Within r2SCAN+SOC, the Ca-Au-Ga compound Ca2AuGa3 in Cm (uniaxially strained by -2.4% along [001]) is found to have a volume of 20.7 Å³ per atom.
Within PET-OMat-S (machine-learned potential), Cd6SSe5 in P3m1 is found to have a mean lattice thermal conductivity at 300 K of 6.541 W/(m K), a lattice thermal conductivity across the c axis at 300 K of 6.408 W/(m K), a lattice thermal conductivity along the c axis at 300 K of 6.808 W/(m K) and a mean lattice thermal conductivity at 300 K with a single isotope of each element of 6.686 W/(m K).
orthorhombic CaGeO3 perovskite (+1% strain along [001], no Poisson relaxation) was studied in r²SCAN, where its energy relative to the unstrained cell equals 1.109 meV/atom and its uniaxial stress, positive in tension equals 3.417 GPa.
Within r2SCAN+D3(BJ), Sc6In3P2N in C2/m is found to have a volume of 20.0 Å³ per atom.